Crystal & Space group & System & Functional & Remark & Result & experiment \\
\hline
GeSiO4 & Cmmm & neutral Ge vacancy, 24-atom cell & PBE & - & mean outward shift of the defect site's first shell of neighbours 0.080 Å; largest shift of a host atom 0.139 Å & - \\
SnCuO2 & P4mm, no. 99 & two-dimensional (2D) nanosheet, 1 layer thick & LDA & - & formation energy -0.92 eV per atom & - \\
Al2GeSiO7 (0 1 0) & Cm, no. 8 & d_slab = 11.8 Å & PBEsol & - & ionization potential 7.13 eV & - \\
CdO & F-43m & (110) surface, 7.2 Å film & LDA & doubtful: it includes the strain energy of another functional's geometry & surface energy 1.09 J/m² & CdO (Fm-3m): mean surface energy = 0.5 J/m² (rough surface enthalpy from heat of dissolution of powder, heat of solution calorimetry) \\
Zr2TaSi9C12 & P31m, no. 157 & - & WC & doubtful: it includes the strain energy of another functional's geometry & energy of mixing from TaSi3C4 and ZrSi3C4 in the P3m1 structure -0.714 meV/atom & - \\
4H-gallium(II) selenide & - & two-dimensional (2D) nanosheet, 1 layer thick & GLLB-SC & - & mean electron effective mass 0.17 electron masses & - \\
Mg4ZnO5 & C2/m & (100) surface, 8.6 Å film & PBEsol & - & surface energy 3.09 J/m² & - \\
Ni2InBi (1 0 0) & Pmn2_1, no. 31 & d_slab = 4.1 Å & SevenNet-l3i5 (machine-learned potential) & - & surface energy 0.43 J/m² & - \\
ordered Sc0.25In0.5Al0.25N & Cmmm, no. 65 & - & r²SCAN & doubtful: it includes the strain energy of another functional's geometry & formation energy -0.72 eV per atom & - \\
ordered Sn0.5Si0.5O2 (1 1 0) & I4_1/amd, no. 141 & d_slab = 9.3 Å & PBE & - & surface energy 0.94 J/m² & - \\
Fe3Pt6NiAg2 & C2/m, no. 12 & - & MACE-MPA-0 (machine-learned potential) & - & formation energy -0.07 eV per atom & - \\
CsCl-type caesium iodide (1 1 0) & - & d_slab = 9.6 Å & PBEsol & - & surface energy 0.13 J/m² & - \\
K & Im-3m & - & PBEsol & - & density of states within about 0.4 eV of the Fermi level 0.766 states/eV per atom; Drude plasma energy (mean over directions) 4.281 eV; resistivity times mean free path, ρλ (mean over directions) 21.30 10⁻¹⁶ Ω m² & plasma energy = 3.94 eV (from optical plasma edge, core polarisation neglected) \\
Ru2RhCoAl4 & P4/mmm, no. 123 & molybdenum dopant on a ruthenium site, with 25% molybdenum & revPBE & - & density of states within about 0.4 eV of the Fermi level 0.550 states/eV per atom; spin polarisation near the Fermi level -8.92 %; net spin moment of the cell 2.203 μB; largest spin moment on one atom 0.986 μB & - \\
In6SbAs2P3 & P31m, no. 157 & iron dopant on an indium site (next to 2 As, 1 P and 1 Sb), site fraction 1/18 & r²SCAN & - & net spin moment of the cell 5 μB; largest spin moment on one atom 3.452 μB & - \\
LaCo2B2 & I4/mmm, no. 139 & - & PBEsol & - & density of states within about 0.2 eV of the Fermi level 0.428 states/eV per atom & - \\